1. (H3O)KSO4 in P21/c: r2SCANh calculated minimum direct energy gap 7.06 eV, crystal density 2.30 g/cm3
2. RbAg2NbS4 in Ama2: HSE06 hybrid DFT calculated minimum direct energy gap 2.75 eV